crystal  space group  system  theory  remark  result
ordered Sr1.5Ca0.5GeO4  Amm2, #38  -  rigid-ion Morse (force field)  -  polycrystalline transverse sound velocity 3.482 km s⁻¹; θD from the mean sound velocity 494.7 K
Ni3Al2  Fdd2, #43  -  r2SCAN+rVV10  -  mean atomic volume 11.5 A^3/atom
ordered Zr0.5Ti0.5N  P4mm, #99  S_N (site 3 of 6), 1 in 24  DFT-LDA  -  near-Fermi-level density of states (DOS, window half-width ≈ 0.4 eV) 0.415 states/eV per atom
SnGe11  C222, #21  V_Ge⁰ (site 1 of 5), 24-atom cell  DFT-LDA  -  near-Fermi-level density of states (DOS, window half-width ≈ 0.4 eV) 0.207 states/eV per atom
Ga2V2O7  C2/m  (010) surface, 4.3 Å film  r2SCAN+rVV10  -  surface energy γ 1.32 J m⁻²
Hf2RhAl3  R-3m, #166  Al_Rh⁰, 24-atom cell, from the pure elements  r2SCAN+SOC  -  formation energy E_f 1.40 eV
Ti5GeSi2  Fmmm  neutral Ti vacancy (11-fold site), 32-atom cell, from the pure elements  GGA-PBEsol  doubtful: it relaxed to a cell whose proportions differ from the given one's by over 8%  formation energy E_f 2.97 eV
Sc4Ru2NiGa  R-3m, #166  Pb_Ga, 1 in 4  r²SCAN  -  cell parameter a 4.572 Å; cell parameter along the c axis 22.47 Å; mean dopant-site bond length (CN = 14) 3.055 Å; volume change per atom 1.776 %